[r2SCAN+rVV10 with HSE06 band edges] orthorhombic Hg3CdS4 in Pmn21, no. 31, sulfur antisite on the cadmium site, Δμ at the growth limit of lowest defect ΔHf (remark: further charges may be stable): E_f(q = +4, EF = E_VBM) = 0.99 eV, E_f(q = +3, EF = E_VBM) = 0.78 eV, E_f(q = +2, EF = E_VBM) = 0.64 eV, E_f(q = +1, EF = E_VBM) = 0.96 eV, E_f(q = 0, EF = E_VBM) = 1.57 eV
[r2SCAN+U] monoclinic LiCrP2O7(100) surface in P21, no. 4, outermost layer O, subsurface O, from the bulk band edges: valence band maximum below the vacuum level = 8.08 eV
[DFT-r2SCAN] tetragonal YIrSi3(001) surface in I4mm, no. 107, outermost layer a half layer of Y, subsurface Si and, on the other side, outermost layer a half layer of Y, subsurface Ir: mean E_surf = 1.93 J/m2, mean surface stress (fxx + fyy)/2 (tension positive) = 1.0 N/m
[r2SCAN+rVV10 with HSE06 band edges] monoclinic Na3NdSc2Te6 in C2/m, no. 12, fluorine atom occupying a tellurium lattice site, 8j site at (0.25, 0.18, 0.27), most favorable growth conditions for the defect: E_f(q = +1, EF = E_VBM) = -0.21 eV, E_f(q = 0, EF = E_VBM) = 1.28 eV